First-principles data

Crystal  Space group  Case  Method  Calculated band gap [eV]  measured
t-zirconium(IV) oxide  -  biaxially strained by +1% in the (100) plane  DD-r2SCANH  6.20  unstrained ZrO2 (tetragonal, P42/nmc): band gap = 5.8 eV
ordered AlP0.25Sb0.75  R3m, #160  -  optB86b-vdW  0.34  -